Calculated properties

1. ordered Nb₂Te₀.₇₅Se₀.₂₅ in I4mm: r2SCAN+D3(BJ) volume 20.9 Å³/atom
2. La2AsSe in R-3m: DFT-r2SCAN resistivity from phonons at 300 K (in the basal plane) 19.39 μΩ cm, resistivity from phonons at 300 K (along c) 19.70 μΩ cm, electron-phonon coupling constant λ 0.251, electrons' mean free path at 300 K 10.08 nm
3. InNiPdZn in F4̄3m: SevenNet-l3i5 (machine-learned potential) formation energy -0.31 eV/atom
4. Ga₃GdO₆ in R3, uniaxial [0001] strain of -2.4%: DFT-PBEsol mean transverse strain 0.546 %
5. PbRhY in P4/nmm: r2SCAN+SOC density of states within about 0.4 eV of the Fermi level 0.634 states/eV per atom
6. Cu3PS4 in Pmn21, -1.5% biaxial strain in the (010) plane: DFT-PBEsol energy relative to the unstrained cell 3.819 meV/atom, mean in-plane stress, positive in tension -2.450 GPa
7. In₂ScLaO₆ in R3̄, in the unit cell of LaAlIn₂O₆: DFT-r2SCAN (remark: without LO-TO splitting) highest zone-center phonon frequency 667 cm-1
8. Cr₃VSe₃S₃ in P1: MACE-MPA-0 (machine-learned potential) (remark: not the ground state) transverse speed of sound in a polycrystal 2.971 km/s, elastic Debye temperature 366.7 K
9. Zr3S3Se2Te in P3m1, -1.6% biaxial strain in the (0001) plane: BEEF-vdW calculated band gap 0.00 eV
10. ordered In₀.₇₅Al₀.₂₅Sb₀.₂₅P₀.₇₅ in Pmm2: HSE12+SOC calculated smallest direct gap 1.394 eV
11. InScZnSSe₃ in P1: WC formation energy -0.89 eV/atom
12. Hg3ZnS4 in I-42m: DFT-PBEsol (remark: without LO-TO splitting) highest zone-center phonon frequency 296 cm-1
13. TaIrSi in F-43m, -1.5% biaxial strain in the (001) plane: DFT-PBEsol lowest optical phonon at the zone centre (negative if imaginary) 203.8 cm⁻¹, mean lattice thermal conductivity at 300 K 50.73 W/(m K), lattice thermal conductivity across the c axis at 300 K 51.06 W/(m K), lattice thermal conductivity along the c axis at 300 K 50.07 W/(m K), mean lattice thermal conductivity at 300 K with a single isotope of each element 51.35 W/(m K)
14. IrNaSe₂ in R3̄m: GAM mean electron effective mass 0.29 m_e
15. WPtS3Te in P3m1: r2SCAN+rVV10 volume 20.6 Å³/atom
16. CrV₃Nb₂ in Cmmm: PET-OMat-S (machine-learned potential) bulk modulus 173 GPa
17. ordered Sn₀.₅Ge₀.₅Se₂ in C2/m, biaxial ε_∥ = -0.75%, (100) plane: optB88-vdW lowest optical phonon at the zone centre (negative if imaginary) 58.20 cm⁻¹
18. Ta3NbRh4In2 in Amm2, -0.8% biaxial strain in the (010) plane: WC density of states within about 0.2 eV of the Fermi level 0.778 states/eV per atom
19. NbWS₂Se₂ in P6̄m2: rVV10 bulk modulus 52 GPa
20. K2Na2OSe in P4mm, +1.6% biaxial strain in the (100) plane: DD-r2SCANH calculated smallest direct gap 3.968 eV
21. orthorhombic CrB, +0.75% shear deformation between [001] and [010]: DFT-r2SCAN (remark: without LO-TO splitting) highest zone-center phonon frequency 836 cm-1
22. GeTaSi₂C₃Sn in Cm: DFT-r2SCAN volume 15.2 Å³/atom
23. ordered Rb₂NaP₀.₅As₀.₅ in P6̄m2, in the unit cell of K₄Na₂PAs: DFT-HSE06 (remark: without LO-TO splitting) highest zone-center phonon frequency 186 cm-1
24. Sr2AgO2Br in R-3m: HSE06+BSE binding energy of the lowest direct exciton 1.345 eV, energy of the lowest bright exciton 3.346 eV, refractive index at 589 nm with excitons 2.068